the reaction NH* + O* → OH* + N* on Si-terminated MnP-type RhSi(011) (axes b < a < c)
functional: rev-vdW-DF2
breaking N-H bond distance at the TS: 1.24 Å
TS H···O distance (bond formation): 1.30 Å
rigid-slab imaginary frequency at the first-order saddle point, given as a positive number: 1138 cm^-1
net adsorbate charge at the transition state from Bader analysis: -2.34 e
ZPE correction to Ea,fwd: -0.11 eV

polar Pca2_1 Hf₀.₅Zr₀.₅O₂(111) slab between the (0001) faces of two ruthenium electrodes shorted together, 6 cation planes thick, ordered alloy, at +2% biaxial strain, hcp Ru strained to fit the film, abrupt single-domain model, polarization counted from cubic fluorite
functional: PBEsol with a finer k-mesh on r2SCAN+rVV10 geometries
remark: the same calculation in r2SCAN+rVV10 missed its lab check; includes any change in the interface's bonding
change in electron barrier height on polarisation reversal (pointing away from the electrode minus towards it): -0.16 eV

CH₂ on CO-precovered Ir(111) (7.8 CO/nm²), 1.03 nm² cell
functional: RPBE//rev-vdW-DF2
remark: the same calculation in rev-vdW-DF2 missed its lab check on clean surfaces; the layer rearranges into a higher form than its reference, and a lower one may exist; an adsorbed state may be short-lived
ΔΔE_ads vs. clean surface (positive = weaker binding): 0.70 eV

amorphous Ga-Zn oxide (Ga:Zn = 1:1), O atom (bonded to 1 Ga and 2 Zn at 1.85 to 1.94 Å), defect-free, quenched sample 2
functional: r2SCAN with semicore states
remark: such values missed their lab check; a learned potential made the glass
C_Q(¹⁷O): 5.16 MHz

Si(001)-(2×1) with SB steps lacking rebonded edge atoms and H passivation away from the reaction site, reaction SiH2Cl2(g) → SiH2Cl* + Cl* (dissociative adsorption) at two neighbouring atoms of a step's edge (bare Si and bare Si), 4.73 nm² cell
functional: r2SCAN+rVV10
change in activation energy on including ZPE, with the adsorbed state as the initial state: -0.02 eV
ΔE_ZPE of the TS with respect to the separated reactants: -0.01 eV
zero-point energy correction to the adsorption energy before reaction: 0.02 eV
change in the product's energy relative to the separated reactants on including ZPE: 0.03 eV

interstitial O in amorphous In-Ga-Zn oxide (In:Ga:Zn = 2:3:1), at a site where it rests at charge 0 as a peroxide ion, with O bonded to In at 2.16 Å, In at 2.26 Å, and O bonded to In at 2.16 Å, In at 2.24 Å
functional: DD-PBE0
remark: a learned potential made the glass; not checked against measurements, and a related check on crystals missed; a single hole may be bound too weakly; one site in one model
effective correlation energy U_eff: -0.26 eV

amorphous In-Ga-Zn oxide (In:Ga:Zn = 3:1:1), In atom (bonded to 5 O at 2.09 to 2.22 Å), defect-free, quenched sample 1
functional: r2SCAN with semicore states
remark: such values missed their lab check, which had only other elements; a learned potential made the glass
¹¹⁵In quadrupolar coupling constant C_Q: 135 MHz

BH₃* dissociation to BH₂* + H* on Cl/Ru(0001) with 5.9 Cl atoms/nm², 1.02 nm² cell
functional: optB88-vdW//rev-vdW-DF2
remark: the same calculation in rev-vdW-DF2 missed its lab check on clean surfaces' barriers
activation barrier relative to the adsorbed reactant: 0.23 eV
reverse activation energy relative to the separately adsorbed products: 0.45 eV
ΔEa,app (covered − clean), with gas-phase reference states: 0.61 eV

gaseous CrOCl4, name: tetrachlorooxochromium
functional: ωB97M-V//ωB97X-D3(BJ)
remark: not checked against measurements
negative-ion vertical detachment energy: 5.75 eV

the gas-phase dissociative electron attachment e⁻ + ZrCpMe2 → ZrMe2⁻ + Cp
functional: ωB97M-V//ωB97X-D3(BJ)
remark: not checked against measurements
0 K thermochemical limit for the reaction: 3.91 eV

wurtzite GaN:Hf with 6.25% cation-site substitution and 2.08% of cation sites vacant for charge compensation, stress-free, one quasi-random Ga44Hf3N48 cell, uniform polarization reversal through the layered hexagonal structure
functional: DFT-LDA
remark: not checked against measurements
barrier height for polarization switching: 375.8 meV per formula unit
total energy change on polarization reversal with the dopant configuration frozen: 2.2 meV per formula unit
½ΔP on switching, c-axis component: 130.5 μC/cm2

one Ru interstitial in FSG (SiOF) with 7% F, charge +2, Fermi level at mid-gap, mean over cells' lowest sites
functional: PBEsol on r2SCAN geometries
remark: not checked against measurements; the glass is a bond-switching model
E_sol vs. bulk Ru: 7.79 eV
solution energy with a gas-phase Ru atom as reference: 0.03 eV

bare W(110) slab, N atom (in C2H6N; bonded to 2 C, and to 2 W of the surface) of the adsorbed product of the step SiMe3(NMe2) → SiMe3* + NMe2*, coverage 0.88 per nm²
functional: r2SCAN ΔSCF on r2SCAN+rVV10 geometries
remark: its lab check passed, but had no case like this; the product may have lower forms
N 1s core-level binding energy relative to EF (calibrated against one experimental peak): 398.62 eV

polar orthorhombic (Pca21) Hf0.5Zr0.5O2 with Ti on 6.25% of the cation sites, (111) film at +2% biaxial strain, one quasi-random Hf15Zr15Ti2O64 cell, uniform polarization reversal with oxygen crossing the cation planes, through Pbcm
functional: DFT (PBEsol)
remark: not checked against measurements
barrier height for polarization switching: 158.3 meV per formula unit
total energy change on polarization reversal with the dopant configuration frozen: 3.1 meV per formula unit
½ΔP on switching, c-axis component: 73.2 μC/cm2

reaction MoBr* + H* → Mo* + HBr* on Mo(111)
functional: r2SCAN+rVV10//rev-vdW-DF2
remark: the same calculation in rev-vdW-DF2 missed its lab check; probably too high; no saddle, and the path may rise further; the top lies below the separated reactants or products
energy of the highest point on the proposed path relative to the reactants adsorbed separately: 2.49 eV

Si₃₂P₄O₇₄ model of phosphosilicate glass with one phosphorus atom per eight silicon atoms, reaction P-O + H2O → P-OH + H-O of one molecule with one P-O bond, at one 1.56 Å bond picked for a low transition state, with the attacked P bonded to 4 O, and the leaving O to 1 P and 1 Si at an angle of 153° to the bond
functional: PBE0-D3(BJ) on r2SCAN+rVV10 geometries
remark: not checked against measurements; the glass is a bond-switching model
energy of the pre-reaction complex relative to the gas-phase molecule and the bare glass: -0.48 eV

slab model of the orthorhombic Pca21 HfO₂ (101) surface (free-standing, 8 cation layers), polar axis c, with 1 × (3 O replaced by 2 N) on each face per 36 Å² cell, faces named by its polarization as cut
functional: r2SCAN+rVV10
remark: not checked against measurements; the film left that phase as it relaxed, and what it became depends on the search
cation-plane spacing d(7–8), numbered inwards from the face at the positive end of the polarisation: 1.474 Å

the gas-phase reaction BH2Et → BH + C2H6
functional: PBE0-D3(BJ)
remark: not checked against measurements
ΔH_298K for the reaction: 374.1 kJ mol⁻¹
ΔrS(298 K, 1 bar): 118 J/(mol K)

GaAs (F-43m) with 6.25% of the Ga atoms replaced by Mg (1.4×10²¹ cm⁻³), periodic array of neutral dopants, at the undoped r2SCAN lattice, no spin-orbit coupling
functional: HSE06 on r2SCAN geometries
remark: this method missed its lab check
Burstein–Moss shift ΔEBM (undoped host, rigid bands, same hole concentration): 0.652 eV
optical mass m_opt of the pristine host in the rigid-band approximation (RBA) at equivalent hole doping: 0.428 m0
unscreened plasma frequency ħω_p (rigid-band model of the undoped host, same hole density): 2.10 eV

diamond-cubic Ge, P on a lattice site adjacent to B on a lattice site, at the measured lattice, charge 0, atom: Ge with 1 P at 2.45 Å and 3 Ge at 2.46 to 2.49 Å, 2.4 Å from the defect
functional: PBEsol ΔSCF on r2SCAN geometries
remark: such values missed their lab check; one k-point can split like atoms by about 0.3 eV
EB(Ge 2p) − EB(Ge 2p, perfect crystal): 0.32 eV

gaseous dimanganese decacarbonyl (Mn2(CO)10), O atom (bonded to C; one of 10 alike), isolated molecule
functional: r2SCAN on r2SCAN+rVV10 geometries
ground-state QTAIM charge of O: -1.14 e
Q_Bader of O (final state, incl. core-hole charge): -0.68 e
spread of initial-state O 1s binding-energy shifts over like sites (maximum minus minimum): 0.33 eV

amorphous TiO₂ film surface with an areal OH density of 4.1/nm², reaction Ru(tmm)(CO)3 → Ru(tmm)(CO)2* + CO (Ru(tmm)(CO)3 = tricarbonyl(trimethylenemethane)ruthenium) at a full inhibitor layer of (dimethylamino)trimethylsilane (bound by SiMe3(NMe2) + H* → SiC3H9* + C2H7N; 3.4 per nm²), less one molecule per cell,, 1.46 nm² cell
functional: HSE06-D3(BJ)//r2SCAN+rVV10
remark: not checked against measurements; one patch of a glass that a learned potential made
apparent activation energy relative to the separated reactants: 1.20 eV
transition-state energy relative to the adsorbed state: 1.87 eV
ΔETS = ETS(with inhibitor) − ETS(without inhibitor), best site on each surface: 0.40 eV
adsorbed-product state energy with respect to the isolated reactants: 0.61 eV
ΔE, separated reactants → separated products: 0.83 eV

Br in place of one Nb atom 0.7 Å below the Si-terminated NbSi2(10-12) surface, Br relaxes off the site
functional: r2SCAN+rVV10 on rescaled rev-vdW-DF2 geometries
remark: the same calculation in rev-vdW-DF2 missed its lab check on pure metals; a host atom moved far off its site; reference state: a host atom moved far off its site
ΔE_seg (this site minus the equivalent site at 4.1 Å depth): -5.40 eV

gas-phase reaction [GaH2Br]2 → 2 GaH2Br
functional: ωB97M(2)//PBE0-D3(BJ)
remark: not checked against measurements
Δ_dissH(298 K): 99.9 kJ mol⁻¹

zinc-blende InP, P self-interstitial, charge 0, spin 1/2, about Cs symmetry, nucleus: P with 4 In at 2.55 to 2.58 Å, 3.4 Å from the atom with the most spin, mean of 2 alike
functional: PBEsol on HSE06 geometries
remark: the isotropic part lacks core polarization; in a test radical the isotropic part was over 25% off the all-electron value
³¹P Fermi contact hyperfine constant: 89.9 MHz
axial hyperfine parameter b of phosphorus-31 (with A∥ = a + 2b): 6.88 MHz

gas-phase reaction RuCp(allyl)(CO) + H2 → RuCpH(CO) + propene
functional: ωB97M(2)//PBE0-D3(BJ)
remark: not checked against measurements; oxidative addition wasn't searched
enthalpy of activation at 298 K (one step, relative to separated reactants): 200.7 kJ mol⁻¹

isolated Be⁰–Re⁰ atom pair, lowest electronic state found, relative to the separate atoms
functional: scalar-relativistic ωB97M-V
remark: not checked against measurements
E_int at R = 0.15 Å: 8812.4 eV
E_int at R = 0.2 Å: 4855.1 eV
E_int at R = 0.25 Å: 2952.3 eV
E_int at R = 0.3 Å: 1929.9 eV
E_int at R = 0.35 Å: 1316.3 eV
E_int at R = 0.4 Å: 920.5 eV

fully oxygen-covered TiN(111), with the O adatoms extending the N sublattice and a third of them carrying H, O atom (bonded to 3 Ti of the surface) of reacted OH (split into O (on Ti) and H2O (with OH from the slab, with no bond to the surface)), coverage 1.08 per nm²
functional: r2SCAN on r2SCAN+rVV10 geometries
remark: an idealized termination; other products may be lower
ground-state QTAIM charge of O: -1.19 e
Q_Bader of O (final state, incl. core-hole charge): -0.79 e
number of electrons gained by the adsorbate on core-hole formation from Bader analysis, which overestimates the charge transfer: 0.60

a free-standing (100) film of 6 cation layers cut from monoclinic (P21/c) ZrO2, with 1 × (3 O replaced by 2 N) on each face per 28 Å² cell
functional: HSE06 on r2SCAN+rVV10 geometries
remark: this method missed its lab check; the k-mesh can miss a band edge
ionisation energy I from bulk Ev (mean of top and bottom faces): 6.51 eV

Pd₂BaP₂ (space group No. 123), r2SCAN structure
functional: hybrid DFT (HSE06)
ballistic conductance per unit area across the (001) plane: 0.246 ×10¹⁵ S/m²
ballistic conductance per unit area across the (100) plane: 0.332 ×10¹⁵ S/m²
ballistic conductance per unit area across the (110) plane: 0.405 ×10¹⁵ S/m²
ballistic conductance per unit area across the (101) plane: 0.333 ×10¹⁵ S/m²
ballistic conductance per unit area across the (111) plane: 0.379 ×10¹⁵ S/m²

Cu2O(100) with 5.6 bridging OH per nm² (a model of copper's native oxide), carrying the product of RuCp2 → C10H9Ru* + H* (by C-H scission, and then H2O leaves to the gas, taking the surface's OH with it), H2 adsorbed, 1.43 nm² cell
functional: rev-vdW-DF2//r2SCAN+rVV10
remark: not checked against measurements; the precursor's own reaction is doubtful
molecular adsorption energy (negative if bound): -0.08 eV

amorphous SiO₂ with a methylated surface, used as a model of SiOCH, having 2.8 Si-CH₃ and 1.4 OH per square nanometer, reaction O-H* + SiMe2(tBu)(NMe2) → O-SiMe2(tBu)* + HNMe2 (SiMe2(tBu)(NMe2) = (tert-butyl)(dimethylamino)dimethylsilane), 1.45 nm² cell, gas at 10 Pa
functional: transition-state theory on r2SCAN+rVV10
remark: this method missed its lab check on sticking probabilities; one patch of a glass that a learned potential made; the slab may have a lower form
Arrhenius activation energy of the surface reaction starting from the adsorbed state at 250 °C: 0.66 eV
log10(ν / s⁻¹) of the reaction out of the adsorbed state at 250 °C: 11.5
common logarithm of the forward reaction rate coefficient (per second, from the adsorbed state) at 250 °C: 5.1
log10 of the reverse rate constant in s⁻¹ at 250 °C: -1.8
log10 γ (γ = reaction probability per collision) at 250 °C: -6.7